Computed values

Task: estimate the r2SCAN ΔSCF on r2SCAN+rVV10 geometries result for a surface Ru atom (bonded to 6 Al and 4 Ru, and to N of the adsorbate; 0.1 Å above the adsorbate-free surface's top heavy atom) beside intact adsorbed NH3 on clean RuAl(110) surface (adsorbate coverage of 1.00 per nm²) (remark: its lab check passed, but had no case like this; its calibration, in a metal, may not carry over).
Answer: Ru 3d5/2 XPS peak position on a Fermi-referenced binding-energy scale calibrated with one measured line 278.89 eV

Task: estimate the r2SCAN ΔSCF on r2SCAN+rVV10 geometries result for a surface Ru atom (bonded to 9 Ru, and to O and Al of the adsorbate; level with the adsorbate-free surface's top heavy atom) beside intact adsorbed AlMe2(OiPr) on pristine ruthenium (0001) substrate (adsorbate coverage of 0.99 per nm²) (remark: its lab check passed, but had no case like this; at best metastable, as a reacted form is lower).
Answer: Ru 3d5/2 XPS peak position on a Fermi-referenced binding-energy scale calibrated with one measured line 279.85 eV, binding energy offset of the ruthenium 3d5/2 photoemission peak from the substrate's own peak -0.14 eV, Ru 3d5/2 CLS in the initial-state approximation, relative to the substrate peak -0.11 eV and final-state term of ΔEB(Ru 3d5/2) relative to the substrate peak -0.03 eV